Calculated properties

PBEsol on r2SCAN geometries run on substitutional Zr on the W site in amorphous W50Si20N30, arithmetic mean over sites (remark: not checked against measurements; a learned potential made the glass; some hops end in hardly any well; some hops differ from the host atom's; sites were chosen for an easy hop of the host's atom) finished: activation energy of the vacancy hop relative to that of W itself (difference in barriers minus vacancy binding) = -1.36 eV